DFT results

compound & symmetry & system & functional & remark & result \\
\hline
trigonal barium disilicide & - & neutral C at an interstitial site (C_i), Si-rich environment, 27 atoms per supercell & r2SCAN+D4 & doubtful: it includes the strain energy of another functional's geometry & formation enthalpy 2.26 eV \\
La2Pd4InSi3 & P-4m2, No. 115 & neutral vacant La site (Va_La), supercell of 30 atoms & HSE06 hybrid DFT & - & DOS within ~0.4 eV of EF 0.431 states/eV per atom \\
Ir3CuAl4 & P4/mmm, No. 123 & (110)-oriented surface, d_slab = 4.2 Å & DFT (PBEsol) & - & workfunction 4.98 eV \\
Nb2RhS6 & - & neutral vacant Rh site (Va_Rh) in a sheet, relative to the pure elements, supercell of 45 atoms & rev-vdW-DF2 & doubtful: it includes the strain energy of another functional's geometry & formation enthalpy 2.74 eV \\
CrAlF6 & R-3, No. 148 & (11-20)-oriented surface, d_slab = 12.4 Å & DFT-LDA & doubtful: it includes the strain energy of another functional's geometry & surface energy γ 1.15 J m⁻² \\
Sr2CdAs2 & Cmc21, No. 36 & (100)-oriented surface, d_slab = 8.8 Å & HSE06 hybrid DFT & - & surface energy γ 0.87 J m⁻² \\
AlGa4N3As2 & P1, No. 1 & - & PBE0 & - & computed Eg 2.44 eV \\
MgCrO3 & R-3, No. 148 & - & r2SCAN meta-GGA & - & mean atomic volume 9.8 Å3/atom \\
Hf2SnS2Se4 & P3m1, No. 156 & As atom occupying a Se lattice site (As_Se) (site 2 of 4), substituted fraction x = 1/16 & optB88-vdW & doubtful & total spin magnetic moment of the cell 0.207 μ_B; largest on-site spin moment 0.031 μ_B \\
VNi4Si3 & P4/mmm, No. 123 & - & DFT (PBEsol) & - & unit-cell parameter a 3.773 Å; cell parameter along the c axis 6.230 Å; density ρ 6.927 g/cm^3; ⟨dNN⟩ 2.401 Å; average distance from Ni to its 14 nearest neighbors 2.607 Å \\
Mg2Cd3STe4 & Imm2, No. 44 & - & DFT (PBEsol) & doubtful: it relaxed to a cell whose proportions differ from the given one's by over 8% & mean atomic volume 31.5 Å3/atom \\
NiPd3Au3In2 & Cm, No. 8 & - & HSEsol & - & DOS within ~0.4 eV of EF 0.283 states/eV per atom; mixing energy relative to Pd4Au3In2 and Ni4Au3In2 in the C2/m structure 16.21 meV/atom \\